[transition-state theory on rev-vdW-DF2//r2SCAN+rVV10 (no better than guessing on published processes)] adsorbate-free Ru(0001) against model SiOCH (methylated a-SiO2, 2.8 Si-bound CH3 and 1.4 OH per square nanometre), initial uptake of tricarbonyl(1,3-cyclohexadiene)ruthenium after the inhibitor 3-hexyne (100 Pa; a full layer wherever it stays), precursor pressure of 10 Pa (remark: this method missed its lab check on sticking probabilities; first steps on ideal surfaces, not a film's selectivity; one patch of a glass that a learned potential made; the limits are for a further step that takes 1 s or no time; the slab may have a lower form; this approach missed its lab check on selectivity; uptake on Ru(0001) is rough): lower bound on the orders of magnitude by which uptake is faster on Ru(0001) than on SiOCH at 150 °C = -8.4, lower bound on the orders of magnitude by which uptake is faster on Ru(0001) than on SiOCH at 250 °C = -7.1, lower bound on the orders of magnitude by which uptake is faster on Ru(0001) than on SiOCH at 350 °C = -6.7, upper limit of the log10 uptake-rate ratio Ru(0001)/SiOCH at 150 °C = -6.0, upper limit of the log10 uptake-rate ratio Ru(0001)/SiOCH at 250 °C = -5.3, upper limit of the log10 uptake-rate ratio Ru(0001)/SiOCH at 350 °C = -5.3